Simulation summary

δ-Al3Ni2 in P-3m1, -1% uniaxial strain along [11-20] | mBEEF | calculated electronic band gap 0.00 eV
delta-WN in P-6m2 | PBEsol | elastic modulus C13 283.9 GPa | elastic modulus C33 746.2 GPa | elastic modulus C44 127.9 GPa | Poisson's ratio (Hill) 0.306 | longitudinal sound velocity vl (polycrystalline) 6.312 km/s | polycrystalline shear wave velocity 3.335 km/s
In3IrAu2 in P4/mmm | r²SCAN+D3(BJ)-ATM | volume per atom 18.7 A^3/atom
RbLiZrF6 in P312, in the unit cell of CsLiZrF6 | PBEsol (remark: without LO-TO splitting) | ω_max(Γ) 559 1/cm
Ga4TeSeS2 in Cm, +2% (100) biaxial strain | MS1 | calculated electronic band gap 0.88 eV
Y2Pt6B in Fm-3m | PBEsol | formation energy -0.98 eV/atom
LaZrPO6 in P312 | MACE-MPA-0 (machine-learned potential) | formation energy -2.97 eV/atom
SrPdH2 in R-3m | BEEF-vdW | volume per atom 18.1 A^3/atom